{"formula": "tetragonal LaYAl2O6", "sg": "P4/mmm", "case": "SL with (m, n) = (1, 1)", "xc": "DFT (LDA)", "formation energy from the elements [eV/atom]": -3.68}
{"formula": "tetragonal CuAl2Ru2", "sg": "P4/m", "case": "SL with (m, n) = (1, 1)", "xc": "OFR2", "remark": "doubtful: it includes the strain energy of another functional's geometry", "formation energy from the elements [eV/atom]": -0.40}
{"formula": "tetragonal YPt2Ga2", "sg": "P4/nmm", "xc": "DFT-PBEsol", "formation energy from the elements [eV/atom]": -0.96}
{"formula": "rhombohedral VSe2 (vanadium diselenide)", "sg": "R3m", "xc": "rev-vdW-DF2", "formation energy from the elements [eV/atom]": -0.72}
{"formula": "tetragonal CeZrS4", "sg": "P4/mmm", "case": "SL with (m, n) = (1, 1)", "xc": "MS-PBEl", "formation energy from the elements [eV/atom]": -1.50}
{"formula": "tetragonal CaLiGa3", "sg": "I-4m2", "xc": "OFR2", "remark": "doubtful: it includes the strain energy of another functional's geometry", "formation energy from the elements [eV/atom]": -0.44}
{"formula": "monoclinic RbGdSeS", "sg": "P2/m", "xc": "DFT-r2SCAN", "remark": "doubtful: it includes the strain energy of another functional's geometry", "formation energy from the elements [eV/atom]": -2.05}
{"formula": "triclinic ordered Hf1.5Zr1.5Pt2Ni", "sg": "P-1", "case": "SL with (m, n) = (2, 2)", "xc": "DFT-PBEsol", "formation energy from the elements [eV/atom]": -0.89}
{"formula": "Ba2BiSbO6", "sg": "C2/m", "case": "1 + 1 superlattice", "xc": "DFT-PBEsol", "formation energy from the elements [eV/atom]": -2.17}
{"formula": "BaSrNi2Zn2Si2Ge2", "sg": "P2", "case": "2 + 2 superlattice", "xc": "DFT-r2SCAN", "formation energy from the elements [eV/atom]": -0.39}
{"formula": "monoclinic ordered TiWS2.5Se1.5", "sg": "Cm", "xc": "r²SCAN+D3(BJ)", "formation energy from the elements [eV/atom]": -1.02}
{"formula": "tetragonal ordered ScHf0.5Zr0.5N2", "sg": "P4/mmm", "case": "SL with (m, n) = (1, 1)", "xc": "optB88-vdW", "remark": "doubtful: it includes the strain energy of another functional's geometry", "formation energy from the elements [eV/atom]": -2.37}
{"formula": "tetragonal Ir2CoNi", "sg": "I-4m2", "xc": "RPA@r²SCAN", "formation energy from the elements [eV/atom]": 0.04}
{"formula": "LaPdGa2", "sg": "Cmcm", "xc": "BLYP", "remark": "doubtful: it includes the strain energy of another functional's geometry", "formation energy from the elements [eV/atom]": -0.71}
{"formula": "hexagonal ordered AlSb0.5As0.5", "sg": "P-6m2", "case": "SL with (m, n) = (3, 3)", "xc": "DFT (LDA)", "remark": "doubtful: it includes the strain energy of another functional's geometry", "formation energy from the elements [eV/atom]": -0.12}
{"formula": "AgAuCu2Co2Sn2", "sg": "Pmmm", "case": "1 + 1 superlattice", "xc": "SevenNet-0 (machine-learned potential)", "formation energy from the elements [eV/atom]": 0.12}
{"formula": "tetragonal La2Ir3NiAs2P2", "sg": "P-4m2", "case": "SL with (m, n) = (1, 1)", "xc": "DFT-PBEsol", "formation energy from the elements [eV/atom]": -0.91}
{"formula": "NbVC2", "sg": "Pmmm", "case": "3 + 3 superlattice", "xc": "DFT-HSE06", "formation energy from the elements [eV/atom]": -0.56}
{"formula": "orthorhombic ordered SrAl0.5In0.5Bi2", "sg": "Pmma", "case": "SL with (m, n) = (2, 2)", "xc": "PET-MAD-S 1.6 (machine-learned potential)", "formation energy from the elements [eV/atom]": -0.42}
{"formula": "NbMoSe4", "sg": "R3m", "case": "2 + 2 superlattice", "xc": "rev-vdW-DF2", "formation energy from the elements [eV/atom]": -0.77}
{"formula": "TaNbRu2Co2Pt2", "sg": "Pmmm", "case": "1 + 1 superlattice", "xc": "DFT-PBEsol", "formation energy from the elements [eV/atom]": -0.42}
{"formula": "hexagonal BaHgGe", "sg": "P63/mmc", "xc": "PBEsol+D3(BJ)", "remark": "doubtful: it includes the strain energy of another functional's geometry", "formation energy from the elements [eV/atom]": -0.58}
{"formula": "monoclinic TiTaRe2Mo2", "sg": "Pm", "case": "SL with (m, n) = (2, 2)", "xc": "DFT-r2SCAN", "formation energy from the elements [eV/atom]": -0.09}
{"formula": "orthorhombic NbNiGe", "sg": "Pnma", "xc": "PET-OMat-S (machine-learned potential)", "formation energy from the elements [eV/atom]": -0.50}
{"formula": "tetragonal ScCo2Ga2", "sg": "I4/mmm", "xc": "PET-OMat-S (machine-learned potential)", "formation energy from the elements [eV/atom]": -0.31}
{"formula": "trigonal GdInO3 (gadolinium indate)", "sg": "P3m1", "case": "SL with (m, n) = (1, 1)", "xc": "SevenNet-l3i5 (machine-learned potential)", "formation energy from the elements [eV/atom]": -2.39}
{"formula": "tetragonal TaNbS", "sg": "P4mm", "case": "SL with (m, n) = (1, 1)", "xc": "GAM", "remark": "doubtful: it includes the strain energy of another functional's geometry", "formation energy from the elements [eV/atom]": -0.36}
{"formula": "tetragonal MgSiSb2", "sg": "I-42d", "xc": "DFT-HSE06", "formation energy from the elements [eV/atom]": -0.12}
{"formula": "cubic NaSrSb", "sg": "F-43m", "xc": "DFT-PBEsol", "formation energy from the elements [eV/atom]": -0.77}
{"formula": "cubic Fe2GaGe", "sg": "Fm-3m", "xc": "DFT (LDA)", "remark": "doubtful: it includes the strain energy of another functional's geometry", "formation energy from the elements [eV/atom]": -0.23}
{"formula": "A15 Ta3Au", "sg": "Pm-3n", "xc": "PET-OMAD-S (machine-learned potential)", "formation energy from the elements [eV/atom]": -0.08}
{"formula": "orthorhombic TiAg3", "sg": "Pmmn", "xc": "DFT-PBEsol", "formation energy from the elements [eV/atom]": 0.02}